First-principles data

LAK on r2SCAN geometries gives an O atom (neighbours Ga at 1.83 Å (which has 4 O), Ga at 1.84 Å (4 O), Ga at 1.93 Å (4 O); 3.35 Å from the defect) at an O vacancy holding one H (charge +1; as H on metal; the missing O was bonded to 1 Ga and 2 Zn; nearest metals Zn at 1.7 Å, Zn at 2.0 Å, Ga at 2.9 Å, Ga at 3.0 Å and Ga at 3.4 Å) in amorphous GaZnO_x (Ga/Zn = 1/1) (remark: such values missed their lab check; a learned potential made the glass) a ¹⁷O quadrupole coupling C_Q (eQV_zz/h) of 3.81 MHz and a η (EFG) of 0.16.
r2SCAN meta-GGA gives an O atom (bonded to 2 In and 1 Zn; 3.59 Å from the defect) at an O vacancy (charge 0; the missing O was bonded to 1 In and 3 Zn; nearest metals In at 1.8 Å, Zn at 1.9 Å, Zn at 2.1 Å, Zn at 2.7 Å and Zn at 3.7 Å) in amorphous In-Ga-Zn oxide (In:Ga:Zn = 5:1:6) (remark: such values missed their lab check; a learned potential made the glass) a ¹⁷O quadrupole coupling C_Q (eQV_zz/h) of 3.42 MHz and a η (EFG) of 0.58.